Crystal	Space group	Case	Theory	Remark	Result
orthorhombic Ag$_{6}$Au$_{2}$In	Immm	-	MACE-MPA-0 (machine-learned potential)	-	Voigt–Reuss–Hill shear modulus 22.95 GPa; Young's modulus (Voigt–Reuss–Hill average) 63.15 GPa; ν$_{H}$ 0.376; speed of sound (longitudinal, polycrystalline) 3.155 km s⁻¹; shear sound speed (polycrystalline) 1.407 km s⁻¹; Debye temperature derived from elastic moduli 179.0 K
tetragonal Ca$_{2}$Cr$_{2}$O$_{5}$	P4/mmm	with the lattice vectors of Ca$_{2}$Ti$_{2}$O$_{5}$	OFR2	-	total magnetic moment per atom 0.67 Bohr magnetons per atom
YSc2Ge4	Immm	-	HSE	-	calculated VBM–CBM gap 0.00 eV
tetragonal Ti$_{4}$MnMoNi$_{2}$	P4/mmm	-	OFR2	-	electronic DOS in a window of about ±0.2 eV centered on the Fermi energy 0.731 states/eV per atom
rhombohedral CoGaB$_{2}$O$_{6}$	R$\bar{3}$	FM spin arrangement	GGA-PBEsol	-	total magnetic moment per atom 0.40 Bohr magnetons per atom
tetragonal YMnFeGe$_{2}$	I$\bar{4}$m2	+0.75% isotropic strain within the (001) plane	GGA-PBEsol	-	total magnetic moment per atom 0.57 Bohr magnetons per atom
tetragonal Ir$_{4}$HgAl$_{3}$	P4/mmm	with the lattice vectors of Ir$_{4}$HgGa$_{3}$	SCAN+rVV10	-	calculated VBM–CBM gap 0.00 eV
tetragonal MnFeGe$_{2}$	P4/mmm	-2.25% biaxial strain parallel to (100), zero out-of-plane strain	N12	-	electronic DOS in a window of about ±0.2 eV centered on the Fermi energy 0.752 states/eV per atom; mean magnitude of the group velocity on the Fermi surface 2.975 10⁵ m/s; spin polarization near the Fermi level -30.74 %; max. atomic spin moment m$_{s}$ 0.542 μB; strain energy E$_{s}$ 20.64 meV atom⁻¹; direction-averaged in-plane stress σ$_{ip}$ (positive for tension) -12.37 GPa
tetragonal Ti$_{4}$CoCu$_{3}$	I4mm	-	GGA-PBEsol	-	mean atomic volume 13.6 Å³ per atom
FePt6Cd	P4/mmm	-	r2SCAN+SOC	-	electronic DOS in a window of about ±0.2 eV centered on the Fermi energy 0.694 states/eV per atom; max. atomic spin moment m$_{s}$ 3.468 μB; maximum absolute site-resolved orbital moment m$_{orb}$ 0.044 μB
Co3NiAl2	Cm	-	TM	doubtful: it includes the strain energy of another functional's geometry	E$_{form}$ -0.21 eV per atom
UAg2Si2	I4/mmm	-	GGA-PBEsol	-	mean atomic volume 17.6 Å³ per atom
hexagonal Hf$_{4}$ScGaN$_{2}$	P$\bar{6}$m2	-	r²SCAN	-	mean atomic volume 16.4 Å³ per atom
trigonal Rb$_{2}$PuCl$_{6}$	P$\bar{3}$m1	-	HISS	doubtful	electron effective mass 3.94 mₑ
monoclinic TiSnSSe$_{3}$	Cm	-	r2SCAN+rVV10	-	mean atomic volume 24.1 Å³ per atom
rhombohedral SrAl$_{2}$HfO$_{6}$	R32	-	HSE	-	calculated VBM–CBM gap 5.30 eV